First-principles data

HSE06 predicts that an Al vacancy defect complexed with Si incorporated on the Al sublattice in α-alumina [R3̄c] (charge state -1, total spin 1/2, approximate point group C1) has a net spin on all the Al atoms of -0.02 electrons, a net spin on all the O atoms of 1.02 electrons and a net spin on all the Si atoms of 0.00 electrons.
DD-PBE0 on HSE06 geometries gives As incorporated on the Al sublattice in aluminum nitride (AlN) (Q = +1, S = 1/2, point group ~Cs) (remark: this charge is never the stable one) a net spin on all the Al atoms of 0.08 electrons, a net spin on all the As atoms of 0.20 electrons and a net spin on all the N atoms of 0.72 electrons.
r2SCAN on HSE06 geometries predicts that As incorporated on the Si sublattice complexed with Al incorporated on the Si sublattice in alpha-quartz silica (charge state -1, total spin 1/2, approximate point group C1) (remark: this charge is never the stable one) has a net spin on all the Al atoms of 0.00 electrons, a net spin on all the As atoms of 0.40 electrons, a net spin on all the O atoms of 0.59 electrons and a net spin on all the Si atoms of 0.01 electrons.
PBEsol on HSE06 geometries predicts that C incorporated on the Si sublattice complexed with Al incorporated on the Si sublattice in β-silicon nitride (charge state 0, total spin 1/2, approximate point group C1) has a net spin on all the Al atoms of 0.00 electrons, a net spin on all the C atoms of 0.00 electrons, a net spin on all the N atoms of 0.97 electrons and a net spin on all the Si atoms of 0.03 electrons.
r2SCAN on HSE06 geometries predicts that substitutional B complexed with substitutional Al in silicon (Si) (-1 charge state, S = 1/2, near-C3v symmetry) (remark: probably depends on the cell's size) has a net spin on all the Al atoms of 0.08 electrons, a net spin on all the B atoms of 0.20 electrons and a net spin on all the Si atoms of 0.72 electrons.
r2SCAN on HSE06 geometries gives a H interstitial complexed with Al incorporated on the Hf sublattice in monoclinic hafnium oxide [P2₁/c] (charge state +1, total spin 1/2, approximate point group C1) (remark: a lower, rearranged state exists) a net spin on all the Al atoms of 0.00 electrons, a net spin on all the H atoms of 0.00 electrons, a net spin on all the Hf atoms of -0.03 electrons and a net spin on all the O atoms of 1.03 electrons.
r2SCAN on HSE06 geometries predicts that Al on Ga's site next to interstitial F in InGaZnO4 [P2/m] (Ga and Zn ordered in rows, charge +2, spin 3/2, about C1 symmetry) has a net spin on all the Al atoms of -0.01 electrons, a net spin on all the F atoms of 0.03 electrons, a net spin on all the Ga atoms of -0.04 electrons, a net spin on all the In atoms of -0.01 electrons, a net spin on all the O atoms of 2.92 electrons and a net spin on all the Zn atoms of 0.11 electrons.
HSE06 predicts that Al on Hf's site in HfZrO4 [Pc] (polar orthorhombic phase, Hf and Zr in alternate (001) planes, charge +1, spin 1, about C1 symmetry) (remark: a lower, rearranged state exists) has a net spin on all the Al atoms of -0.01 electrons, a net spin on all the Hf atoms of -0.03 electrons, a net spin on all the O atoms of 2.06 electrons and a net spin on all the Zr atoms of -0.03 electrons.
PBEsol on HSE06 geometries gives an O vacancy defect complexed with Al incorporated on the Ti sublattice in rutile titanium dioxide (charge state 0, total spin 1/2, approximate point group C1) a net spin on all the Al atoms of 0.00 electrons, a net spin on all the O atoms of 0.04 electrons and a net spin on all the Ti atoms of 0.96 electrons.